Calculated properties

[r2SCAN meta-GGA] TiO2 [P3121], (10-11) surface, 7.8 Å film: conduction band minimum below the vacuum level = 4.42 eV [expt.: TiO2 (rutile, P42/mnm): electron affinity = 3.9 eV (approximate)]
[DFT (PBEsol)] AlGaPAs [Pm]: mean nearest-neighbour (NN) distance of aluminum for a coordination number of 4 = 2.408 Å, mean nearest-neighbour (NN) distance of gallium for a coordination number of 4 = 2.408 Å
[HSE06 hybrid DFT] TaNbN2 [Imm2], (100) surface, 10.1 Å film (remark: doubtful: the step to a band edge, which was taken from another method's bands, may not hold here): calculated band gap = 0.00 eV
[WC] Ga₄P₃As [Amm2, orthorhombic], point defect Va(P)[0] (site 2 of 2), 32-atom supercell (remark: doubtful): net spin magnetisation per cell = 0.463 μB, largest atomic spin magnetic moment = 0.114 μB